Computed values

Q: What does r2SCAN meta-GGA give for a pair of substitutional Mo and P atoms on the Cu sublattice of Cu (copper) (space group Fm-3m) (108-site cell, d_pair = 4.46 Å, site-to-site distance 4.37 Å, 2 host neighbors in common) (remark: this method missed its lab check on indium's pairs in Cu and Ag)?
A: The E_bind (> 0 attractive, < 0 repulsive) is 0.074 eV.